Calculated properties

With DFT (r2SCAN), we obtain for Sr3Pd6Ga2 intermetallic (space group Im-3m) a real part ε1 of the complex permittivity for 633 nm light of -5.5 and an imaginary dielectric function ε2(633 nm) of 13.

With r2SCAN+rVV10 shifted to the HSE06 gap, we obtain for C20H22O6 (space group C2) a nb(589 nm) of 1.70, a n(589 nm) at 7° from the a axis of 1.70 and a principal refractive index at 589 nm (axis nearly normal to the ab plane) of 1.78.

With DFT (r2SCAN), we obtain for YPdZn2 intermetallic (space group Cmcm) a reflectance at a wavelength of 450 nm of 54 %, a reflectance at a wavelength of 550 nm of 57 %, a reflectance at a wavelength of 633 nm of 65 % and a reflectance at a wavelength of 650 nm of 66 %.

With DFT (r2SCAN), we obtain for the 193Ir Mössbauer spectrum of VIrGa (space group Cmcm) an Ir isomer shift δ (vs. Ir metal) of 0.25 mm/s.